Calculated properties

Cu1 Eu1 Ga3 (space group I4mm, no. 107) was studied in HISS (remark: not the ground state), where its magnetic moment equals 1.41 Bohr magnetons per atom.
Within PBEsol, CaCoO2 (space group Cmmm) is found to have a magnetic moment of 0.50 Bohr magnetons per atom.